DFT results

Task: estimate the r2SCAN+rVV10 result for the etch step (*C)3SiF + HF(g) + H2O(g) → (*C)2SiF2 + *CH + H2O(g) (HF breaking the Si-C back bond, with H2O as the proton's relay) on 4H-SiC(0001), with one H on each top Si atom (0.98 nm² cell) (remark: on the hexagonally stacked one of this polytype's two terraces; the saddle covers only part of the step).
Answer: ΔZPE‡ (relative to the adsorbed state) -0.06 eV and ZPE correction to E_TS (referenced to the separated reactants) 0.09 eV

Task: estimate the HSE06 result for a defect pair of a native oxygen interstitial and a native oxygen interstitial (O_i–O_i) in beta-Ga2O3 (C2/m, no. 12) (charge -1, spin 1/2, about Ci symmetry, nucleus: Ga with 6 O at 1.94 to 2.11 Å, 4.26 Å from the atom with the most spin, mean of 2 alike) (remark: this charge is never the stable one; the isotropic part lacks core polarization).
Answer: isotropic hyperfine parameter a(⁶⁹Ga) 4.03 MHz and b(⁶⁹Ga) (axial hf term, A∥ = a + 2b) 1.34 MHz